First-principles data

Formula	Space group	Theory	Result
tetragonal Ba2Au4Zn3Ge	#115	r2SCAN	interband ε2 (3 eV) 5.6; interband ε2 (5 eV) 5.5
monoclinic PdGe14Si17	#6	r2SCAN	electrons per atom (filled shells, Si 3p) 2.7; band centre from the Fermi level (filled shells, Si 3p) -3.98 eV